Simulation summary

Formula	System	Theory	Remark	Result
an adlayer of CH3C on Al-terminated Al3Ta(110)	1.4 nm² cell	RPBE//rev-vdW-DF2	not checked against measurements	average formation energy per adsorbate with respect to CH₄ and H₂ gases, 0.7 adsorbates/nm² 2.71 eV; average formation energy per adsorbate with respect to CH₄ and H₂ gases, 2.9 adsorbates/nm² 2.73 eV; average formation energy per adsorbate with respect to CH₄ and H₂ gases, 4.3 adsorbates/nm² 2.75 eV; average formation energy per adsorbate with respect to CH₄ and H₂ gases, 5.7 adsorbates/nm² 3.01 eV
amorphous oxide with a metal composition of In:Ga:Zn = 2:2:1	Ga atom (bonded to 5 O; 3.92 Å from the defect) at interstitial H (charge -1; as H on metal; nearest metals In at 1.9 Å, In at 2.0 Å, In at 2.8 Å, In at 3.1 Å and In at 3.4 Å)	DFT-r2SCAN	not checked against measurements; a learned potential made the glass; usually not the lowest form at this charge; without the cell's charged background, about 0.2 eV higher per unit of positive charge; with the core hole its sign may differ	initial-state Ga 1s core-level shift (CLS) from the mean Ga binding energy in the defect-free film -0.15 eV; initial-state ΔBE(Ga 1s) vs. the same atom without the defect 0.00 eV
Si_Al substitutional defect at the NiAl(110)/Ru(0001) coincidence-lattice interface	A = 0.93 nm² per solute, coincidence lattice of 8:15 surface meshes, azimuthal rotation 30°, Ru strained by -0.2% and -2.2%	DFT-r2SCAN	not checked against measurements; an idealized interface, with no sites tried inside the Ru; the conductor would break within itself first	EFS^seg, bulk NiAl substitutional site to NiAl fracture surface (negative if bound) -0.29 eV
silanol-terminated SiO₂ (α-cristobalite, (101) face) with 4.9 single ≡Si–OH sites per nm²	O atom (in C9H17HfN2O3; bonded to 2 O) of the adsorbed product of the step O-Hf(C5H5)(NMe2)2* + O3 → O-Hf(C5H5)(NMe2)(NMeCH2-OOOH)* (earlier: HfCp(NMe2)3 binds at O-H and loses NMe2 as HNMe2), θ = 0.61 nm⁻²	HSE06 ΔSCF on r2SCAN+rVV10 geometries	its lab check passed, but had no case like this; the product may have lower forms; less sure, as electrons probably drifted into a level that the hole pulls down	EB(O 1s) (adsorbate-free surface E_vac = 0, calibrated to one experimental line) 540.86 eV; O 1s core-level shift with respect to the substrate line 2.91 eV
Al(CH₃)₂F* → Al(CH₃)F* + CH₃* on Al-terminated RuAl(100)	-	harmonic transition-state theory on r2SCAN+rVV10//rev-vdW-DF2	the same calculation in rev-vdW-DF2 missed its lab check on barriers; the saddle has no imaginary mode on a rigid slab	log10(k1/s⁻¹), forward step, T = 200 °C 3.6; log10(k1/s⁻¹), forward step, T = 300 °C 5.2; log10(k1/s⁻¹), forward step, T = 400 °C 6.3; log10 of the reverse rate coefficient in s⁻¹ per surface site at 300 °C, for unit coverages of the reacting species 10.0; log₁₀ of the surface reaction probability per collision from the gas phase at 300 °C 0.0
(100) surface of tetragonal (P42/nmc) ZrO2	indexed on the primitive cell, with water at a chemical potential of -1.5 eV from a free molecule's energy at 0 K, lowest termination found	r2SCAN+rVV10	this method missed its lab check	surface energy 1.58 J/m²
rock salt Al0.67Sc0.33N with O on 6.25% of the anion sites and compensating vacancies on 2.08% of the cation sites	stress-free, one quasi-random Al31Sc16N45O3 cell	r2SCAN+rVV10	-	mean Bader charge on Al atoms 2.53 e; mean Bader charge on Sc atoms 1.90 e; mean Bader charge on N atoms -2.31 e; mean Bader charge on O atoms -1.63 e
Ru(0001) with subsurface interstitial O	weakest-bound of 3 O_ads per cell (5.2 nm⁻²) taken to its lowest-energy site with depth between 2.15 and 4.3 Å, the rest remaining O_ads	rev-vdW-DF2	this method missed its lab check on pure metals	ΔE relative to on-surface O 3.77 eV